Simulation summary

Compound & Space group & Case & Theory & Defect formation energy [eV] \\
\hline
Zr4C3N & Pm-3m & neutral Zr vacancy (next to 4 C and 2 N), 32-atom cell, from the pure elements & GGA-PBEsol & 7.4 \\